| Formula | Symmetry | System | Method | Remark | A(⁹¹Zr) principal value (smallest in magnitude) [MHz] | ⁹¹Zr principal hyperfine coupling constant of intermediate magnitude [MHz] | ⁹¹Zr principal hyperfine coupling constant of largest magnitude [MHz] |
|---|---|---|---|---|---|---|---|
| monoclinic ZrO2 | P21/c | N on O's site next to Ti on Zr's site, charge +2, spin 1/2, on the O site with 3 Zr at a mean 2.09 Å, about C1 symmetry, nucleus: Zr with 7 O at 2.07 to 2.28 Å, 3.12 Å from the atom with the most spin | HSE06 hybrid DFT | hardly checked against measurements for such a metal; the isotropic part is numerically unsure by about 3 MHz; the isotropic part lacks core polarization | -11.7 | -11.8 | -17.7 |